With r2SCAN, we obtain for neutral antisite Pd on the Sr sublattice (16-fold site) in Sr3Pd8Au in #12 (36 atoms per supercell, pure elements as reference) a formation energy E_f of 2.57 eV.